| Formula | System | Theory | Remark | Segregation energy from substitutional solution in bulk copper (negative when the solute is bound) [eV] |
|---|---|---|---|---|
| Ta-doped Σ3 (111)[11̄0] symmetric tilt grain boundary of fcc Cu | substituting for Cu 2.1 Å from the boundary plane, one solute atom per 0.66 nm² | r²SCAN | this method missed its lab check | -0.01 |